Simulation summary

formula	system	functional	remark	result
α-cristobalite SiO<sub>2</sub>(101) surface with 4.9 F atoms per nm²	C atom (bonded to H, O and 2 C) of intact adsorbed AlMe2(OiPr), adsorbed at an areal density of 0.61/nm²	PBEsol ΔSCF on r2SCAN+rVV10 geometries	not checked against measurements	core-level C 1s binding-energy shift (relative to C bonded to H, O and 2 C in gaseous AlMe2(OiPr)) 1.28 eV
a-Al<sub>2</sub>O<sub>3</sub> (7.2 OH/nm²)	C atom (in C8H25N4Zr; bonded to 3 H and N; one of 8 alike) of reacted Zr(NMe2)4 (turned into C8H25N4Zr (with H from the slab, on O)), adsorbed at an areal density of 0.45/nm²	HSE06 ΔSCF on r2SCAN+rVV10 geometries	not checked against measurements; one small patch, and a learned potential made the glass; the surface is metastable, as it has a lower form; other products may be lower	core-level C 1s binding-energy shift (relative to C bonded to 3 H and N in gaseous Zr(NMe2)4, a mean over 8 such atoms) -0.57 eV
bare wurtzite ZnO(10-10)	C atom (in C4H10AlO; bonded to H, O and 2 C) of the adsorbed product of the step AlMe2(OiPr) → AlMe(OiPr)* + Me*, coverage 0.75 per nm²	r2SCAN ΔSCF on r2SCAN+rVV10 geometries	not checked against measurements; the product may have lower forms	core-level C 1s binding-energy shift (relative to C bonded to H, O and 2 C in gaseous AlMe2(OiPr)) -0.28 eV; initial-state part of the C 1s shift (relative to C bonded to H, O and 2 C in gaseous AlMe2(OiPr)) 0.81 eV; final-state (screening) part of the C 1s shift (relative to C bonded to H, O and 2 C in gaseous AlMe2(OiPr)) -1.09 eV
bare β-Si3N4(0001)	C atom (bonded to 3 H and C; one of 4 alike) of intact adsorbed Zr(NEtMe)4, coverage 0.67 per nm²	PBEsol ΔSCF on r2SCAN+rVV10 geometries	not checked against measurements; the surface is metastable, as it has a lower form; partly dissociated, with a bond stretched by over 18%	core-level C 1s binding-energy shift (relative to C bonded to 3 H and C in gaseous Zr(NEtMe)4) 0.36 eV
Ru(0001) (clean surface)	C atom (bonded to 3 H and Hf, and to 2 Ru of the surface) of intact adsorbed HfCp2Me2, adsorbed at an areal density of 0.99/nm²	r2SCAN ΔSCF on r2SCAN+rVV10 geometries	not checked against measurements; partly dissociated, with a bond stretched by over 18%	core-level C 1s binding-energy shift (relative to C bonded to 3 H and Hf in gaseous HfCp2Me2, after adding the adsorbate-free surface's work function) 1.33 eV; initial-state part of the C 1s shift (relative to C bonded to 3 H and Hf in gaseous HfCp2Me2, after adding the adsorbate-free surface's work function) 4.07 eV; final-state (screening) part of the C 1s shift (relative to C bonded to 3 H and Hf in gaseous HfCp2Me2, after adding the adsorbate-free surface's work function) -2.74 eV
hydroxylated monoclinic HfO2(-111), with 2.3 terminal OH and 2.3 bridging OH per nm²	C atom (in C4H10O3P; bonded to 2 H and 2 C; one of 2 alike) of reacted BuPO3H2 (split into C4H10O3P (on Hf) and H (on O)), coverage 0.76 per nm²	r2SCAN ΔSCF on r2SCAN+rVV10 geometries	not checked against measurements; other products may be lower	core-level C 1s binding-energy shift (relative to C bonded to 2 H and 2 C in gaseous BuPO3H2, a mean over 2 such atoms) -0.27 eV; initial-state part of the C 1s shift (relative to C bonded to 2 H and 2 C in gaseous BuPO3H2, a mean over 2 such atoms) 0.44 eV; final-state (screening) part of the C 1s shift (relative to C bonded to 2 H and 2 C in gaseous BuPO3H2, a mean over 2 such atoms) -0.71 eV
0.25 ML O(fcc)/Ir(111)-(2×2)	C atom (bonded to 3 H and N; one of 8 alike) of intact adsorbed Zr(NMe2)4, adsorbed at an areal density of 0.98/nm²	r2SCAN ΔSCF on r2SCAN+rVV10 geometries	not checked against measurements	core-level C 1s binding-energy shift (relative to C bonded to 3 H and N in gaseous Zr(NMe2)4, a mean over 8 such atoms, after adding the adsorbate-free surface's work function) -0.81 eV; initial-state part of the C 1s shift (relative to C bonded to 3 H and N in gaseous Zr(NMe2)4, a mean over 8 such atoms, after adding the adsorbate-free surface's work function) 1.29 eV; final-state (screening) part of the C 1s shift (relative to C bonded to 3 H and N in gaseous Zr(NMe2)4, a mean over 8 such atoms, after adding the adsorbate-free surface's work function) -2.10 eV
bare (100) face of TiN	C atom (in CH3; bonded to 3 H, and to Ti of the surface; one of 2 alike) of the adsorbed product of the step InMe2* → InMe* + Me* (earlier: InMe3 dissociates at its bond to Me), adsorbed at an areal density of 0.86/nm²	r2SCAN ΔSCF on r2SCAN+rVV10 geometries	not checked against measurements; the program warned about the relaxation's electronic state; the product may have lower forms	core-level C 1s binding-energy shift (relative to C bonded to 3 H and In in gaseous InMe3, after adding the adsorbate-free surface's work function) -3.52 eV; initial-state part of the C 1s shift (relative to C bonded to 3 H and In in gaseous InMe3, after adding the adsorbate-free surface's work function) -1.38 eV; final-state (screening) part of the C 1s shift (relative to C bonded to 3 H and In in gaseous InMe3, after adding the adsorbate-free surface's work function) -2.14 eV
bare Ge(100), with buckled dimers (p(2×2))	C atom (bonded to 2 H and 2 C) of intact adsorbed EtCOOH, coverage 0.78 per nm²	r2SCAN ΔSCF on r2SCAN+rVV10 geometries	not checked against measurements; less sure, as electrons probably drifted into a level that the hole pulls down	core-level C 1s binding-energy shift (relative to C bonded to 2 H and 2 C in gaseous EtCOOH) -0.51 eV; final-state (screening) part of the C 1s shift (relative to C bonded to 2 H and 2 C in gaseous EtCOOH) -1.58 eV
Cu(111) (clean surface)	C atom (bonded to 2 H, O and C; one of 4 alike) of intact adsorbed Si(OEt)4, adsorbed at an areal density of 0.67/nm²	r2SCAN ΔSCF on r2SCAN+rVV10 geometries	not checked against measurements	core-level C 1s binding-energy shift (relative to C bonded to 2 H, O and C in gaseous Si(OEt)4, after adding the adsorbate-free surface's work function) -0.43 eV; initial-state part of the C 1s shift (relative to C bonded to 2 H, O and C in gaseous Si(OEt)4, after adding the adsorbate-free surface's work function) 1.63 eV; final-state (screening) part of the C 1s shift (relative to C bonded to 2 H, O and C in gaseous Si(OEt)4, after adding the adsorbate-free surface's work function) -2.06 eV
hydroxylated anatase TiO2(001), with 4.7 terminal OH per nm²	C atom (in C12H21O2Ti; bonded to 3 H and O; one of 2 alike) of the adsorbed product of the step O-H* + Ti(C5Me5)(OMe)3 → O-Ti(C5Me5)(OMe)2* + MeOH, coverage 0.78 per nm²	PBEsol ΔSCF on r2SCAN+rVV10 geometries	not checked against measurements; the real surface's full reconstruction is left out; the product may have lower forms	core-level C 1s binding-energy shift (relative to C bonded to 3 H and O in gaseous Ti(C5Me5)(OMe)3) -0.04 eV